Relaxed structures from a DFT study of the reaction O-H* + (O)2AlMe* → (O)3Al* + CH4 (later ligand exchange; following O-H* + AlMe3 → O-AlMe2* + CH4 and then O-H* + O-AlMe2* → (O)2AlMe* + CH4; the grafted Al is bonded to two O and one OH of the surface) on hydroxylated α-Al2O3(0001), with 15.3 bridging OH per nm²

They can include metastable forms and reference structures, such as a clean host or a free molecule. Learned potentials proposed many of the starting structures, and made any amorphous part.

A slab (Al50H18O84), relaxed in r2SCAN+rVV10 with the first 35 atoms held:
152
Lattice="12.5758 0 0 -6.2879 10.891 0 0 0 22.5" pbc="T T F"
Al 0.001 0 6
Al 8.085 1.556 6
Al 3.594 3.112 6
Al -0.897 4.668 6
Al 7.187 6.224 6
Al 2.696 7.78 6
Al -1.796 9.335 6
O 11.002 0.59 6.137
O 1.299 1.069 6.137
O 3.871 1.453 6.137
O 6.511 2.146 6.137
O 9.383 2.625 6.137
O -0.621 3.009 6.137
O 2.019 3.702 6.137
O 4.892 4.181 6.137
O 7.464 4.565 6.137
O -2.472 5.258 6.137
O 0.401 5.737 6.137
O 2.972 6.121 6.137
O 5.612 6.814 6.137
O -4.091 7.293 6.137
O -1.519 7.677 6.137
O 1.121 8.369 6.137
O 3.994 8.848 6.137
O 6.565 9.233 6.137
O -3.37 9.925 6.137
O -0.498 10.404 6.137
O 2.074 10.788 6.137
Al 5.39 1.038 7.002
Al 0.899 2.594 7.002
Al 8.984 4.149 7.002
Al 4.492 5.705 7.002
Al 0.001 7.261 7.002
Al -4.49 8.817 7.002
Al 3.594 10.373 7.002
Al 2.695 0.521 7.283
Al 10.779 2.073 7.284
Al 6.289 3.631 7.283
Al 1.8 5.182 7.28
Al -2.7 6.743 7.279
Al 5.392 8.298 7.284
Al 0.902 9.859 7.28
O 4.272 0.07 8.276
O 6.787 0.558 8.274
O 9.593 0.926 8.279
O -0.217 1.627 8.283
O 2.294 2.124 8.277
O 5.105 2.491 8.276
O 7.869 3.174 8.282
O 10.38 3.666 8.278
O 0.607 4.062 8.295
O 3.376 4.736 8.276
O 5.894 5.227 8.276
O 8.702 5.6 8.277
O -1.111 6.281 8.277
O 1.401 6.789 8.279
O 4.213 7.155 8.277
O 6.979 7.844 8.28
O -3.075 8.335 8.293
O -0.293 8.71 8.276
O 2.468 9.387 8.296
O 4.99 9.892 8.278
O -4.77 10.267 8.279
Al 0.001 -0.001 9.152
Al 8.082 1.548 9.162
Al 3.593 3.118 9.154
Al -0.919 4.656 9.169
Al 7.192 6.221 9.155
Al 2.717 7.765 9.176
Al -1.794 9.36 9.172
Al -0.001 7.26 9.497
Al 5.386 1.05 9.614
Al 0.901 2.605 9.622
Al 8.97 4.138 9.614
Al 4.499 5.703 9.616
Al -4.487 8.813 9.619
Al 3.581 10.37 9.623
O 8.348 0.118 10.467
O 11.187 0.476 10.465
O 1.113 0.965 10.46
O 3.862 1.684 10.455
O 6.696 2.036 10.467
O 9.198 2.512 10.47
O -0.618 3.249 10.479
O 2.2 3.607 10.472
O 4.712 4.073 10.458
O 7.461 4.787 10.464
O -2.296 5.128 10.467
O 0.209 5.71 10.52
O 2.985 6.346 10.462
O 5.806 6.705 10.464
O 8.308 7.182 10.471
O -1.46 7.844 10.512
O 1.229 8.228 10.518
O 3.798 8.733 10.469
O 6.568 9.456 10.459
O -3.171 9.8 10.475
O -0.698 10.311 10.455
Al 2.694 0.53 11.389
Al 10.776 2.06 11.397
Al 6.289 3.626 11.392
Al -2.716 6.711 11.422
Al 5.405 8.301 11.396
Al 0.878 9.882 11.446
Al 1.833 5.194 11.457
Al 12.561 0.021 11.725
Al 8.062 1.571 11.743
Al 3.575 3.134 11.722
Al 7.154 6.24 11.729
Al -0.955 4.66 11.765
Al 2.718 7.773 11.781
Al -1.809 9.403 11.775
Al -0.009 7.271 12.178
O 4.05 0.028 12.633
O 6.915 0.464 12.605
O 9.607 1.083 12.562
O -0.42 1.542 12.624
O 2.425 2.014 12.589
O 5.113 2.65 12.563
O 7.661 3.098 12.63
O 10.507 3.525 12.629
O 0.608 4.233 12.6
O 3.186 4.635 12.633
O 6.035 5.106 12.611
O 8.684 5.757 12.584
O -1.318 6.212 12.6
O 1.555 6.673 12.588
O 4.264 7.311 12.568
O 6.78 7.77 12.624
O -2.942 8.229 12.61
H 7.541 8.374 12.646
O -0.284 8.925 12.585
O 2.293 9.328 12.602
O 5.146 9.782 12.599
H 3.036 9.952 12.627
O -4.762 10.436 12.558
H 4.806 0.639 12.672
H 0.331 2.159 12.664
H 8.414 3.712 12.659
H 3.914 5.272 12.705
H 2.775 1.752 13.443
H 6.429 4.821 13.439
H 5.501 9.499 13.444
H 7.142 0.11 13.468
H 9.776 1.285 13.481
H 5.27 2.904 13.472
H -1.681 3.24 13.46
H 0.798 4.611 13.463
H 8.862 6.009 13.49
H 4.41 7.478 13.498
H -2.559 7.979 13.456
H -4.578 10.662 13.47

A slab (Al50H18O84), relaxed in r2SCAN+rVV10 with the first 35 atoms held:
152
Lattice="12.5758 0 0 -6.2879 10.891 0 0 0 22.5" pbc="T T F"
Al 0.001 0 6
Al 8.085 1.556 6
Al 3.594 3.112 6
Al -0.897 4.668 6
Al 7.187 6.224 6
Al 2.696 7.78 6
Al -1.796 9.335 6
O 11.002 0.59 6.137
O 1.299 1.069 6.137
O 3.871 1.453 6.137
O 6.511 2.146 6.137
O 9.383 2.625 6.137
O -0.621 3.009 6.137
O 2.019 3.702 6.137
O 4.892 4.181 6.137
O 7.464 4.565 6.137
O -2.472 5.258 6.137
O 0.401 5.737 6.137
O 2.972 6.121 6.137
O 5.612 6.814 6.137
O -4.091 7.293 6.137
O -1.519 7.677 6.137
O 1.121 8.369 6.137
O 3.994 8.848 6.137
O 6.565 9.233 6.137
O -3.37 9.925 6.137
O -0.498 10.404 6.137
O 2.074 10.788 6.137
Al 5.39 1.038 7.002
Al 0.899 2.594 7.002
Al 8.984 4.149 7.002
Al 4.492 5.705 7.002
Al 0.001 7.261 7.002
Al -4.49 8.817 7.002
Al 3.594 10.373 7.002
Al 2.696 0.521 7.283
Al 10.777 2.074 7.284
Al 6.29 3.63 7.283
Al 1.8 5.182 7.28
Al -2.7 6.743 7.279
Al 5.392 8.298 7.283
Al 0.902 9.859 7.28
O 4.273 0.069 8.276
O 6.79 0.556 8.276
O 9.593 0.925 8.281
O -0.218 1.628 8.282
O 2.295 2.124 8.275
O 5.107 2.49 8.276
O 7.868 3.175 8.283
O 10.379 3.667 8.277
O 0.608 4.062 8.294
O 3.377 4.735 8.276
O 5.893 5.229 8.276
O 8.702 5.602 8.276
O -1.11 6.281 8.276
O 1.401 6.787 8.278
O 4.212 7.156 8.277
O 6.977 7.846 8.282
O -3.076 8.336 8.294
O -0.292 8.709 8.276
O 2.469 9.386 8.295
O 4.99 9.892 8.28
O -4.772 10.266 8.28
Al 0 0.003 9.148
Al 8.082 1.55 9.171
Al 3.596 3.114 9.153
Al -0.921 4.657 9.172
Al 7.193 6.221 9.156
Al 2.715 7.765 9.17
Al -1.793 9.358 9.172
Al -0.003 7.258 9.497
Al 5.393 1.047 9.615
Al 0.902 2.607 9.619
Al 8.97 4.139 9.618
Al 4.501 5.698 9.614
Al -4.488 8.816 9.619
Al 3.582 10.374 9.619
O 8.354 0.105 10.475
O 11.185 0.481 10.47
O 1.12 0.965 10.451
O 3.866 1.68 10.454
O 6.702 2.026 10.469
O 9.196 2.511 10.467
O -0.616 3.256 10.474
O 2.204 3.602 10.471
O 4.717 4.069 10.458
O 7.46 4.794 10.463
O -2.296 5.135 10.463
O 0.209 5.709 10.523
O 2.984 6.338 10.459
O 5.801 6.708 10.463
O 8.302 7.187 10.473
O -1.461 7.846 10.511
O 1.232 8.221 10.515
O 3.795 8.734 10.472
O 6.562 9.463 10.467
O -3.171 9.801 10.475
O -0.695 10.308 10.457
Al 2.7 0.527 11.388
Al 10.777 2.087 11.403
Al 6.302 3.62 11.39
Al -2.719 6.713 11.425
Al 5.397 8.306 11.383
Al 0.882 9.876 11.446
Al 1.831 5.177 11.458
Al -0.003 0.043 11.712
Al 3.586 3.127 11.721
Al 7.145 6.25 11.733
Al 8.088 1.557 11.763
Al -0.952 4.665 11.775
Al 2.707 7.734 11.768
Al -1.803 9.4 11.775
Al -0.009 7.265 12.182
O 4.054 0.024 12.632
O 6.941 0.449 12.613
O 9.632 1.214 12.631
O -0.404 1.558 12.603
O 2.434 2.009 12.586
O 5.123 2.643 12.561
O 7.662 3.1 12.614
O 10.486 3.558 12.596
O 0.612 4.222 12.596
O 3.192 4.627 12.631
O 6.032 5.109 12.613
O 8.675 5.776 12.587
O -1.321 6.216 12.603
O 1.551 6.652 12.589
O 4.264 7.328 12.56
O 6.759 7.796 12.619
O -2.942 8.234 12.609
H 7.526 8.394 12.642
O -0.276 8.92 12.583
O 2.289 9.283 12.613
H 3.113 9.78 12.586
O 5.102 9.836 12.611
O -4.769 10.435 12.561
H 4.806 0.64 12.674
H 0.336 2.186 12.661
H 8.429 3.696 12.656
H 3.929 5.252 12.7
H 10.037 0.417 12.976
H 2.78 1.752 13.444
H 6.434 4.817 13.435
H 5.465 9.532 13.448
H 7.169 0.118 13.484
H 5.288 2.887 13.471
H 10.708 3.194 13.456
H 0.8 4.579 13.467
H 8.863 6.003 13.497
H 4.418 7.436 13.497
H -2.568 7.984 13.458
H -4.591 10.681 13.469

A slab (Al50H18O84), relaxed in r2SCAN+rVV10 with the first 35 atoms held:
152
Lattice="12.5758 0 0 -6.2879 10.891 0 0 0 22.5" pbc="T T F"
Al 0.001 0 6
Al 8.085 1.556 6
Al 3.594 3.112 6
Al -0.897 4.668 6
Al 7.187 6.224 6
Al 2.696 7.78 6
Al -1.796 9.335 6
O 11.002 0.59 6.137
O 1.299 1.069 6.137
O 3.871 1.453 6.137
O 6.511 2.146 6.137
O 9.383 2.625 6.137
O -0.621 3.009 6.137
O 2.019 3.702 6.137
O 4.892 4.181 6.137
O 7.464 4.565 6.137
O -2.472 5.258 6.137
O 0.401 5.737 6.137
O 2.972 6.121 6.137
O 5.612 6.814 6.137
O -4.091 7.293 6.137
O -1.519 7.677 6.137
O 1.121 8.369 6.137
O 3.994 8.848 6.137
O 6.565 9.233 6.137
O -3.37 9.925 6.137
O -0.498 10.404 6.137
O 2.074 10.788 6.137
Al 5.39 1.038 7.002
Al 0.899 2.594 7.002
Al 8.984 4.149 7.002
Al 4.492 5.705 7.002
Al 0.001 7.261 7.002
Al -4.49 8.817 7.002
Al 3.594 10.373 7.002
Al 2.697 0.521 7.281
Al 10.779 2.075 7.283
Al 6.289 3.631 7.283
Al 1.798 5.183 7.28
Al -2.698 6.743 7.281
Al 5.391 8.297 7.282
Al 0.901 9.858 7.28
O 4.274 0.069 8.276
O 6.79 0.561 8.275
O 9.598 0.929 8.278
O -0.215 1.623 8.284
O 2.294 2.118 8.278
O 5.106 2.491 8.275
O 7.87 3.178 8.283
O 10.381 3.669 8.279
O 0.609 4.054 8.29
O 3.375 4.733 8.276
O 5.893 5.226 8.277
O 8.7 5.603 8.28
O -1.113 6.285 8.28
O 1.399 6.786 8.276
O 4.21 7.154 8.276
O 6.976 7.845 8.281
O -3.079 8.336 8.294
O -0.291 8.709 8.278
O 2.472 9.392 8.287
O 4.992 9.891 8.278
O -4.773 10.266 8.281
Al 6.288 10.888 9.148
Al 8.088 1.554 9.16
Al 3.593 3.115 9.151
Al -0.913 4.662 9.167
Al 7.188 6.221 9.157
Al 2.707 7.769 9.165
Al -1.791 9.355 9.169
Al 0.001 7.258 9.531
Al 5.396 1.051 9.609
Al 0.897 2.6 9.619
Al 8.974 4.146 9.619
Al 4.491 5.7 9.615
Al -4.486 8.813 9.613
Al 3.584 10.371 9.614
O 8.358 0.125 10.461
O 11.192 0.473 10.461
O 1.118 0.955 10.47
O 3.87 1.684 10.451
O 6.699 2.042 10.467
O 9.201 2.516 10.469
O -0.622 3.237 10.476
O 2.199 3.594 10.47
O 4.709 4.073 10.461
O 7.465 4.793 10.473
O -2.301 5.138 10.473
O 0.208 5.674 10.496
O 2.974 6.34 10.458
O 5.798 6.701 10.462
O 8.294 7.193 10.48
O -1.465 7.86 10.517
O 1.261 8.243 10.49
O 3.797 8.732 10.455
O 6.568 9.447 10.474
O -3.174 9.812 10.467
O -0.686 10.311 10.452
Al 2.714 0.526 11.364
Al 10.78 2.057 11.398
Al 6.289 3.631 11.396
Al 1.817 5.188 11.44
Al -2.721 6.734 11.444
Al 5.366 8.284 11.381
Al 0.902 9.885 11.427
Al 12.56 0.008 11.714
Al 8.066 1.581 11.741
Al 3.571 3.131 11.72
Al 7.155 6.248 11.732
Al -0.957 4.662 11.75
Al 2.691 7.772 11.758
Al -1.762 9.396 11.767
Al -0.029 7.276 12.378
O 4.057 0.021 12.613
O 6.923 0.468 12.593
O 9.609 1.086 12.563
O -0.406 1.521 12.628
O 2.43 1.985 12.592
O 5.109 2.652 12.566
O 7.661 3.105 12.632
O 10.511 3.521 12.62
O 0.604 4.219 12.588
O 3.168 4.628 12.628
O 6.034 5.11 12.612
O 8.676 5.806 12.618
O -1.329 6.194 12.611
O 1.549 6.666 12.596
O 4.224 7.299 12.552
O 6.697 7.751 12.649
O -2.87 8.24 12.629
O -0.244 8.95 12.595
O 2.302 9.329 12.594
O 5.123 9.783 12.578
H 3.056 9.94 12.613
O -4.759 10.374 12.599
H 4.807 0.638 12.665
H 0.333 2.153 12.662
H 8.411 3.722 12.674
H 3.891 5.27 12.701
H 7.296 8.5 12.718
H -3.669 8.764 12.736
H 2.823 1.727 13.429
H 6.435 4.835 13.44
H 7.145 0.111 13.455
H 9.77 1.301 13.481
H 5.269 2.912 13.473
H -1.698 3.265 13.469
H 0.814 4.556 13.462
H 8.88 6.179 13.479
H 4.386 7.451 13.481
H 5.381 9.533 13.466
H -4.63 10.756 13.471
